DFT results

Ca3MoN4 (Pmn21); DD-r2SCANH with spin-orbit coupling; excess of the least direct gap over the band gap by DD-r2SCANH 0.00 eV
ordered MgTe0.75S0.25 (P-43m); DD-r2SCANH with spin-orbit coupling; excess of the least direct gap over the band gap by DD-r2SCANH 0.00 eV
ordered Mg0.8Cd0.2S (R3m); DD-r2SCANH with spin-orbit coupling; excess of the least direct gap over the band gap by DD-r2SCANH 0.00 eV
Ga2Mg2S5 (P-3m1); DD-r2SCANH with spin-orbit coupling; excess of the least direct gap over the band gap by DD-r2SCANH 0.00 eV
ZrHf2N4 (Pnma); DD-r2SCANH with spin-orbit coupling; excess of the least direct gap over the band gap by DD-r2SCANH 0.00 eV
ordered Mg2.5Zn0.5N2 (Pmmn); DD-r2SCANH with spin-orbit coupling; excess of the least direct gap over the band gap by DD-r2SCANH 0.07 eV
ordered Mg0.4Cd0.6Te0.2S0.8 (I-4m2); DD-r2SCANH with spin-orbit coupling; excess of the least direct gap over the band gap by DD-r2SCANH 0.00 eV
CuAlTeS (Cc); DD-r2SCANH with spin-orbit coupling; excess of the least direct gap over the band gap by DD-r2SCANH 0.00 eV
NaSmTe2 (R-3m); DD-r2SCANH (remark: 4f levels left out); excess of the least direct gap over the band gap by DD-r2SCANH 1.05 eV
ZrGe2O6 (P-31m); DD-r2SCANH with spin-orbit coupling; excess of the least direct gap over the band gap by DD-r2SCANH 0.18 eV
TaRuSb (F-43m); DD-r2SCANH with spin-orbit coupling; excess of the least direct gap over the band gap by DD-r2SCANH 1.11 eV
ZnLiKS2 (I-4m2); DD-r2SCANH with spin-orbit coupling; excess of the least direct gap over the band gap by DD-r2SCANH 0.03 eV
AgInS2 (Pna21); DD-r2SCANH with spin-orbit coupling; excess of the least direct gap over the band gap by DD-r2SCANH 0.00 eV
MgSc2O4 (Pnma); DD-r2SCANH; excess of the least direct gap over the band gap by DD-r2SCANH 0.00 eV
bridgmanite (MgSiO3); DD-r2SCANH; excess of the least direct gap over the band gap by DD-r2SCANH 0.07 eV
Bi2CaO6 (P-31m); DD-r2SCANH with spin-orbit coupling; excess of the least direct gap over the band gap by DD-r2SCANH 0.19 eV
Ga2O3 (Pbcn); DD-r2SCANH with spin-orbit coupling; excess of the least direct gap over the band gap by DD-r2SCANH 0.16 eV
ZnLiKO2 (C2/m); DD-r2SCANH with spin-orbit coupling; excess of the least direct gap over the band gap by DD-r2SCANH 0.00 eV
GaCuSeS (I212121); DD-r2SCANH with spin-orbit coupling; excess of the least direct gap over the band gap by DD-r2SCANH 0.00 eV
Zn4TeS3 (P-43m); DD-r2SCANH with spin-orbit coupling; excess of the least direct gap over the band gap by DD-r2SCANH 0.00 eV
Al5CuS8 thiospinel; DD-r2SCANH with spin-orbit coupling; excess of the least direct gap over the band gap by DD-r2SCANH 0.02 eV
CdCu2SiSe2S2 (C2); DD-r2SCANH with spin-orbit coupling; excess of the least direct gap over the band gap by DD-r2SCANH 0.00 eV
SmCsO2 (P63/mmc); DD-r2SCANH (remark: 4f levels left out); excess of the least direct gap over the band gap by DD-r2SCANH 0.14 eV
Ga2SrSb2O7 (R32); DD-r2SCANH with spin-orbit coupling; excess of the least direct gap over the band gap by DD-r2SCANH 0.32 eV